Simulation summary

crystal, case, functional, remark, shortest bond from adsorbate Al to surface W [Å]
AlMe3 adsorbed on the bare tungsten (110) surface, "adsorbed as the whole molecule, 0.88 per square nanometre", rev-vdW-DF2, "at best metastable, as a reacted form is lower in r2SCAN+rVV10", 2.70